Σ29 (520)[001] symmetrical tilt grain boundary in face-centered cubic iridium by r2SCAN => r_void,max (void center to nearest nucleus) 2.22 Å
Σ39 (752)[-111] symmetric tilt grain boundary in CsCl-type RuAl by r2SCAN => r_void,max (void center to nearest nucleus) 2.10 Å